Simulation summary

Crystal, Space group, System, Method, Remark, Result
Sr2PbHf3O9, P4/mmm, -, DFT (LDA), doubtful: it includes the strain energy of another functional's geometry, formation energy from the elements -3.42 eV atom⁻¹
Ti4CAs, I-4m2, -, DFT (PBEsol), -, calculated band gap Eg 0.00 eV
In2Al4N5Sb, P3m1, -, optB88-vdW, -, average DOS within approximately ±0.4 eV of the Fermi level 0.113 states/eV per atom
orthorhombic tridymite (SiO2), C2221, +1% biaxial strain in the (001) plane, DFT (PBE), -, lowest zone-center optical phonon frequency (negative if imaginary) 37.73 cm⁻¹